Computed values

* LaTaIr in P4/nmm: r2SCAN colour CIELAB (L*) 74, colour CIELAB (a*) -1, colour CIELAB (b*) 3, colour CIELAB (C*) 3
* AmMnO3 in Pnma, #62: HSE06 calculated band gap 1.69 eV